Calculated properties

r²SCAN+rVV10 predicts that LaSbAs2 (Cm, #8) has a C_abs/V of a small sphere in water (400–700 nm) of 10 μm²/μm³ and a C_abs/V of a small sphere in water (700–1350 nm) of 2.8 μm²/μm³.

r²SCAN+rVV10 predicts that Sn5TeSe4 (C2/m) has a C_abs/V of a small sphere in water (400–700 nm) of 8.5 μm²/μm³ and a C_abs/V of a small sphere in water (700–1350 nm) of 1.9 μm²/μm³.